| formula | space group | system | theory | result |
|---|---|---|---|---|
| (11-1)-oriented monoclinic Mg2Sn2AsP3 surface | C2, No. 5 | outermost layer MgSnP2, subsurface MgSnAsP and, on the other side, outermost layer MgSnAsP, subsurface MgSnP2 | r2SCAN+rVV10 | averaged surface energy E_surf 0.87 J/m^2; bulk CBM minus lowest unoccupied surface-state energy 0.41 eV; mean surface stress (f_xx + f_yy)/2 (tension positive) 0.5 N/m |
| (10-11)-oriented rhombohedral Ir3Se8 surface | R-3, No. 148 | outermost layer a half-occupied layer of Se, subsurface Ir and, on the other side, outermost layer a half-occupied layer of Se, subsurface 2 Se and 2 Ir | r2SCAN | averaged surface energy E_surf 0.79 J/m^2; mean surface stress (f_xx + f_yy)/2 (tension positive) 1.2 N/m |
| (210)-oriented cubic Ti3VN4 surface | Pm-3m, No. 221 | outermost layer VN (out of TiVN2), subsurface Ti2N2 and, on the other side, outermost layer TiN (out of TiVN2), subsurface Ti2N2 | r2SCAN | averaged surface energy E_surf 2.39 J/m^2; mean surface stress (f_xx + f_yy)/2 (tension positive) 2.8 N/m |
| (100)-oriented tetragonal CsTiF4 surface | P4/nmm, No. 129 | outermost layer a half-occupied layer of CsF, subsurface F | r2SCAN+U | averaged surface energy E_surf 0.48 J/m^2; energy of occupied surface states above the valence band maximum 0.58 eV; mean surface stress (f_xx + f_yy)/2 (tension positive) 0.0 N/m |
| Ag2Al2Te3Se | C2 | (20-1) surface, ending in Te over Al and, on the other side, ending in Ag over Se | r2SCAN+rVV10 | averaged surface energy E_surf 0.49 J/m^2; mean surface stress (f_xx + f_yy)/2 (tension positive) -0.1 N/m |
| Nb5N6 | P63/mcm | (10-10) surface, ending in NbN2 over Nb2N2 and, on the other side, ending in Nb2N2 over Nb2N2 | r2SCAN | averaged surface energy E_surf 2.56 J/m^2; mean surface stress (f_xx + f_yy)/2 (tension positive) 0.1 N/m |
| (20-1)-oriented monoclinic YMn8Fe4 surface | Cm, No. 8 | outermost layer 2 Mn, subsurface Mn and, on the other side, outermost layer YFe2, subsurface 2 Mn, Mn and Mn | r2SCAN | averaged surface energy E_surf 1.91 J/m^2; mean surface stress (f_xx + f_yy)/2 (tension positive) 1.2 N/m |
| (001)-oriented tetragonal Zr2Si2TeSe surface | P4mm, No. 99 | outermost layer Se, subsurface Zr and, on the other side, outermost layer Te, subsurface Zr | r2SCAN | averaged surface energy E_surf 0.095 J/m^2; cleavage energy E_cl 11.8 meV/Å^2; mean surface stress (f_xx + f_yy)/2 (tension positive) 0.6 N/m |
| (100)-oriented cubic manganese mononitride surface | F-43m, No. 216 | outermost layer a half-occupied layer of N, subsurface Mn, pattern: 1 of 2 that end so | r2SCAN | averaged surface energy E_surf 2.00 J/m^2; mean surface stress (f_xx + f_yy)/2 (tension positive) -0.4 N/m |
| (0001)-oriented rhombohedral ScInTe2 surface | R3m, No. 160 | outermost layer a half-occupied layer of In, subsurface Te and, on the other side, outermost layer a half-occupied layer of In, subsurface Te and Sc | r2SCAN+rVV10 | averaged surface energy E_surf 0.26 J/m^2; mean surface stress (f_xx + f_yy)/2 (tension positive) 0.0 N/m |
| (100)-oriented cubic Ho4NiGa12 surface | Im-3m, No. 229 | outermost layer Ga, subsurface Ho4Ga2 and, on the other side, outermost layer NiGa8, subsurface Ga | r2SCAN | averaged surface energy E_surf 1.18 J/m^2; mean surface stress (f_xx + f_yy)/2 (tension positive) 1.2 N/m |
| (100)-oriented cubic molybdenum mononitride surface | Pm-3m, No. 221 | outermost layer Mo2N, subsurface MoN2 and, on the other side, outermost layer MoN2, subsurface Mo2N | r2SCAN | averaged surface energy E_surf 1.79 J/m^2; mean surface stress (f_xx + f_yy)/2 (tension positive) 3.9 N/m |